According to LDA on r2SCAN+rVV10 geometries, a Pca2_1 ZrO₂ (001) slab in vacuum (3 cation layers) (P along c, adsorption of 1 OH⁻ on the P+ surface and 1 H⁺ on the P− surface per 27 Å²) (remark: not checked against measurements) has a surface formation energy (mean of both faces, relative to the crystal and free H2O at 0 K) of 1.24 J/m2, a total energy referenced to the bulk monoclinic (P21/c) crystal and isolated H₂O molecules at T = 0 K of 730.4 meV per cation and an E(parent bulk) − E(monoclinic P21/c bulk) of 40.1 meV per cation.

According to PBEsol on r2SCAN+rVV10 geometries, an unsupported (111) nanosheet comprising 5 cationic layers of m-Hf₀.₅Zr₀.₅O₂ (P21/c) (ordering: alternating Hf/Zr planes, biaxial strain: -1.5%, adsorbates: none) (remark: not checked against measurements) has a surface formation energy (mean of both faces, relative to the equally strained crystal) of 1.28 J/m2, an E − E_bulk(monoclinic P21/c, unstrained) of 397.1 meV per cation, a bulk energy change from the unstrained monoclinic (P21/c) phase to the parent crystal at the slab's strain of 16.2 meV per cation and a vacuum-level difference ΔE_vac between the two sides (absolute value) of 0.02 eV.

According to PBEsol on r2SCAN+rVV10 geometries, a free-standing (-111) film of 5 cation layers cut from monoclinic (P21/c) HfO2 (with 4 × (O replaced by NH) on each face per 44 Å² cell) (remark: not checked against measurements) has a surface formation energy (mean of both faces, relative to the crystal and free NH3 and H2O at 0 K) of 2.69 J/m2, an energy with respect to the bulk monoclinic (P21/c) phase and isolated NH₃ and H₂O molecules at 0 K of 732.1 meV per cation and a ΔE_rxn of the bare slab with NH₃, evolving H₂O, per O exchanged for NH (negative if exothermic) of 1.029 eV.